According to DFT-PBEsol, CuCd₄As₃ (P6̄m2, hexagonal) (pressurized to 2 GPa) has a ΔV/V0 of -3.635 %. At the PW91 level, TaW2MoN4 (P3m1) (-1.2% biaxial strain in the (0001) plane) shows a density of states within about 0.2 eV of the Fermi energy of 0.695 states/eV per atom. According to DFT (r2SCAN), Pr₂MnTiO₆ (Fm3̄m, cubic) (remark: not the ground state) has a magnetization M of 0.65 μB/atom. At the DFT-PBEsol level, Mg₅CdO₆ (C2/m, monoclinic) ((001) in-plane biaxial strain of +0.75%) shows a mean atomic volume of 10.1 A^3/atom.